DFT results

compound	symmetry	case	method	remark	formation energy E_f [eV]
Ni3Bi2Se2	I213	neutral Ni vacancy, 28-atom cell, from the pure elements	SevenNet-0 (machine-learned potential)	-	0.18
trigonal HfZrSe2Te2	No. 156	neutral tellurium antisite on the selenium site (site 2 of 4), 48-atom cell, from the pure elements	rev-vdW-DF2	doubtful: it includes the strain energy of another functional's geometry	0.74
YSc6InN8	R3m	neutral Sc vacancy (site 4 of 6), 48-atom cell, from the pure elements	DFT-PBEsol	-	9.85
Ag3GaBi3S8	R-3m	neutral Bi vacancy, 30-atom cell, from the pure elements	PET-OMAD-S (machine-learned potential)	-	2.93
Zr2PdNi3Al2	P3m1	neutral Zr vacancy (next to 6 Al, 7 Ni and 1 Pd), 32-atom cell, from the pure elements	PET-OMat-S (machine-learned potential)	-	4.12
triclinic Hf4TaSSe9	No. 1	neutral missing selenium atom (site 9 of 9), 30-atom cell, from the pure elements	DFT-r2SCAN	doubtful: it includes the strain energy of another functional's geometry	3.23
trigonal Ba2Mg6Ge3	No. 157	neutral missing barium atom, 33-atom cell, from the pure elements	DFT-HSE06	doubtful: it includes the strain energy of another functional's geometry	2.98
orthorhombic ordered PbSe0.375Te0.625	No. 25	neutral missing selenium atom (site 3 of 3), 32-atom cell, from the pure elements	DFT-PBEsol	-	2.24
tetragonal MgZn5O6	No. 115	neutral interstitial hydrogen, 48-atom cell, from the pure elements	MACE-MPA-0 (machine-learned potential)	-	0.80
tetragonal MgCd6ZnSe8	No. 111	neutral missing cadmium atom (site 2 of 3), 32-atom cell, from the pure elements	DFT (LDA)	doubtful: it includes the strain energy of another functional's geometry	3.63
rhombohedral ordered Ga0.75Al0.25As	No. 160	neutral gallium antisite on the aluminum site (site 2 of 2), 48-atom cell, from the pure elements	r2SCAN+D3(BJ)-ATM	-	0.32
orthorhombic In5Ga2P2As5	No. 44	neutral arsenic antisite on the indium site (next to 3 As and 1 P), 28-atom cell, from the pure elements	DFT-HSE06	doubtful: it includes the strain energy of another functional's geometry	2.21